[r2SCAN] ordered Mg0.5Cd0.5S (R3m), 300 K: κ_L along a = 15 W/m·K, κ_ph ∥ b = 15 W/m·K, κ_L along c = 9.5 W/m·K
[HSE06 + SOC] ordered Sr0.2Ca0.8Te (I4/mmm): undoped conductivity σ divided by scattering time τ at 900 K = 2.7e-05 ×10¹⁸ per Ω m s